formula  symmetry  case  functional  remark  surface energy [J/m2]
MgAl (11-20)  R-3m  9.2 Å thin film  PBEsol  doubtful: it includes the strain energy of another functional's geometry  0.8
WMo (010)  Cmmm  4.5 Å thin film  optB88-vdW  doubtful: it includes the strain energy of another functional's geometry  3.1
rock salt SrSe (110)  -  11.0 Å thin film  LAK  doubtful: it includes the strain energy of another functional's geometry  0.8
GaAl5 (100)  C2/m  12.0 Å thin film  PBE+rVV10L  doubtful: it includes the strain energy of another functional's geometry  1.1
TiGeSi (100)  C2/c  4.2 Å thin film  r2SCAN  -  1.4
pyrite-type PtBi2  Pa-3  (001) surface, 6.7 Å film  PBEsol  -  0.7
InAlP2 (100)  P-4m2  10.0 Å thin film  optB86b-vdW  doubtful: it includes the strain energy of another functional's geometry  0.9
PtCuAl4 (100)  I422  12.1 Å thin film  revPBE  doubtful: it includes the strain energy of another functional's geometry  1.4